First-principles data

r²SCAN+rVV10 run on Pmc21 AlInN2(010) [wurtzite (10-10)] on Cmcm Ta3N5(110) finished: work of separation = 2.45 J/m², shortest distance across = 2.10 Å, interface dipole = -0.897 eV
r²SCAN+rVV10 run on Fm-3m PaAs(100) on I41/a BaMoO4(001) (remark: this method failed a lab check: work of separation) finished: work of separation = 1.61 J/m²
r²SCAN+rVV10 run on TaB2(0001) [P6/mmm] on a VRh3(111) [Pm-3m] substrate finished: work of separation = 5.86 J/m², shortest distance across = 2.48 Å, contact potential = -0.251 eV
r²SCAN+rVV10 run on Ag2O3(010) [Fdd2] on a CuGaS2(110) [I-42d] substrate finished: work of separation = 2.28 J/m², shortest distance across = 1.87 Å, interface dipole = 0.794 eV
r²SCAN+rVV10 run on ZnS(110) [F-43m] on an AlP(110) [F-43m] substrate finished: work of separation = 1.86 J/m², shortest distance across = 2.32 Å, interface dipole = -0.149 eV
r²SCAN+rVV10 run on P42/ncm AuI(001) on P42/mnm TiO2(100) finished: work of separation = 0.192 J/m², shortest distance across = 3.05 Å, interface dipole = -0.397 eV
r²SCAN+rVV10 run on PrOI(001) [P4/nmm] on a FeAs2(101) [Pnnm] substrate finished: work of separation = 0.306 J/m², shortest distance across = 2.74 Å, interface dipole = -0.641 eV
r²SCAN+rVV10 run on Mg2Ge(111) [Fm-3m] on an InSbS3(001) [Pnma] substrate finished: work of separation = 0.481 J/m², shortest distance across = 2.48 Å, interface dipole = -1.22 eV
r²SCAN+rVV10 run on P-3m1 SnS2(0001) on Pmn21 Cu2ZnSiS4(010) finished: work of separation = 0.351 J/m², shortest distance across = 2.31 Å, interface dipole = -0.00273 eV
r²SCAN+rVV10 run on Zr(10-10) [P63/mmc] on a Mg(10-10) [P63/mmc] substrate, coincidence cell 2 finished: work of separation = 2.29 J/m², shortest distance across = 3.02 Å, contact potential = 0.214 eV
r²SCAN+rVV10 run on C2/c Ta2O5(100) on Pnma YScO3(110) finished: work of separation = 1.92 J/m², shortest distance across = 1.99 Å, interface dipole = 2.17 eV
r²SCAN+rVV10 run on Ag(111) on KBr(001) (remark: this method failed a lab check: a work of adhesion's change between two substrates) finished: work of separation = 0.380 J/m², work of adhesion (at most twice the metal's surface energy) = 0.383 J/m², contact angle = 134 degrees